Crystal; Functional; Decrease in size with the random phase approximation [%]
B1 RbF; derived from r²SCAN and from the RPA on the volume (on PBEsol's orbitals); 0.5